Computed values

Compound, Case, Method, Remark, Result
an adlayer of SiF on Rh(100), 1.16 nm² cell, optB88-vdW//rev-vdW-DF2, -, "mean energy of formation per adspecies at a surface density of 13.8 nm⁻², relative to HF(g), SiH4(g) and H2(g) -2.87 eV"
Al-terminated D023-ZrAl3(110) covered by a NH adlayer, simulation cell of 1.47 nm² in the surface plane, rev-vdW-DF2, not checked against measurements; the surface itself rearranges, "average formation energy per adsorbate with respect to NH3 and H2 gases, 12.2 adsorbates/nm² -0.86 eV; average formation energy per adsorbate with respect to NH3 and H2 gases, 14.3 adsorbates/nm² -0.75 eV"
adlayer of C2H5 on Al/Cu-terminated η2-CuAl(001) (axes b < c < a), simulation cell of 1.23 nm² in the surface plane, RPBE//rev-vdW-DF2, "not checked against measurements; the surface itself rearranges; at best metastable in rev-vdW-DF2; a forced packing, past saturation; may be far too high, as forms that rebuild the surface were set aside", "average formation energy per adsorbate with respect to CH4 and H2 gases, 9.7 adsorbates/nm² 2.84 eV"
ethylcyclopentadienyl adlayer on the mixed Al/Ru-terminated RuAl(110) surface, simulation cell of 1.01 nm² in the surface plane, rev-vdW-DF2, not checked against measurements, "average formation energy per adsorbate with respect to CH4 and H2 gases, 1.0 adsorbates/nm² 5.19 eV; average formation energy per adsorbate with respect to CH4 and H2 gases, 2.0 adsorbates/nm² 5.35 eV; average formation energy per adsorbate with respect to CH4 and H2 gases, 3.0 adsorbates/nm² 5.60 eV; average formation energy per adsorbate with respect to CH4 and H2 gases, 3.9 adsorbates/nm² 5.80 eV"
O adlayer on the Al-terminated Ni2Al3(10-11) surface, simulation cell of 1.21 nm² in the surface plane, rev-vdW-DF2, not checked against measurements, "mean formation energy per adsorbate at 0.8 per nm², against O2(g) -4.61 eV; mean formation energy per adsorbate at 2.5 per nm², against O2(g) -4.63 eV; mean formation energy per adsorbate at 4.1 per nm², against O2(g) -4.56 eV"
an adlayer of atomic O on Al-terminated NiAl(100), 1.0 nm² cell, rev-vdW-DF2, not checked against measurements; lies above a mixture of thinner and denser layers in rev-vdW-DF2, "mean formation energy per adsorbate at 4.0 per nm², against O2(g) -4.14 eV"
adlayer of Me-amd on Al/Cu-terminated θ-CuAl2(101), "1.88 nm² cell, Me-amd: N,N'-dimethylacetamidinate", RPBE//rev-vdW-DF2, not checked against measurements, "mean energy of formation per adspecies at a surface density of 0.5 nm⁻², relative to CH4(g), NH3(g) and H2(g) 4.62 eV; mean energy of formation per adspecies at a surface density of 1.1 nm⁻², relative to CH4(g), NH3(g) and H2(g) 4.69 eV; mean energy of formation per adspecies at a surface density of 2.1 nm⁻², relative to CH4(g), NH3(g) and H2(g) 4.81 eV; mean energy of formation per adspecies at a surface density of 2.7 nm⁻², relative to CH4(g), NH3(g) and H2(g) 5.01 eV; mean energy of formation per adspecies at a surface density of 3.2 nm⁻², relative to CH4(g), NH3(g) and H2(g) 5.24 eV"
homoepitaxial Ir adatom layer on Ir(100), simulation cell of 1.19 nm² in the surface plane, r2SCAN+rVV10//rev-vdW-DF2, not checked against measurements; lies above a mixture of thinner and denser layers in rev-vdW-DF2, "adsorbate formation energy averaged over the layer, 2.5 nm⁻², taking Ir(s) as the zero of energy for Ir 0.44 eV; adsorbate formation energy averaged over the layer, 5.0 nm⁻², taking Ir(s) as the zero of energy for Ir 0.33 eV; adsorbate formation energy averaged over the layer, 7.6 nm⁻², taking Ir(s) as the zero of energy for Ir 0.24 eV; adsorbate formation energy averaged over the layer, 10.1 nm⁻², taking Ir(s) as the zero of energy for Ir 0.13 eV"